DFT results

According to r²SCAN, Cs3KPb4 (space group Cmcm) has an electrons per atom (filled shells, Cs 5p) of 6.0, a band centre from the valence band top (filled shells, Cs 5p) of -10.46 eV, an electrons per atom (filled shells, K 3p) of 6.0, a band centre from the valence band top (filled shells, K 3p) of -15.22 eV, an electrons per atom (filled shells, Pb 6s) of 1.7 and a band centre from the valence band top (filled shells, Pb 6s) of -7.84 eV.